compound; case; method; remark; result
BOC(CF3)(CHC(CF3)(O)) adsorbed on Ir(111); -; optB88-vdW//rev-vdW-DF2; the same calculation in rev-vdW-DF2 missed its lab check; formation energy with gas-phase BH3, H2O, CH4, HF and H2 molecules as reference 6.02 eV
CH2CH(C)O on Mo(321); -; RPBE//rev-vdW-DF2; the same calculation in rev-vdW-DF2 missed its lab check; E_f [CH4(g)/H2O(g)/H2(g) reference] 2.95 eV
interstitial oxygen near the interface between amorphous Al2O3 and the underlying amorphous InGaZnO4; distance to interface 1 = 1.5 Å, in a-InGaZnO4, CN(O) = 1 at q = +2, CN(Al) = 1 and CN(Ga) = 1 at q = -2, E_F - E_VBM(a-InGaZnO4) = 0, μ referenced to O2 molecules; HISS; "one site in one model; includes a wider rearrangement of the stack; the defect moves or rebonds away from this site; not converged with the cell's size; its depth differs with its charge; not checked against measurements"; ΔH_f (q = -2) 4.39 eV
interstitial F in amorphous InGaZnO4; at a site where it rests at charge -1 as a fluoride ion, with F bonded to Zn at 2.08 Å, In at 2.20 Å, Zn at 2.39 Å, Zn at 2.50 Å, Fermi level at the conduction band minimum, against ½F2; HSE06 (relaxed in HSE06); "a learned potential made the glass; not checked against measurements; one site in one model"; charged-state formation energy (q = -1) -3.16 eV